First-principles data

## Sr2Si5N8 (space group No. 31)
r2SCAN+rVV10 results
shear modulus: 98 GPa
elastic modulus (E): 246 GPa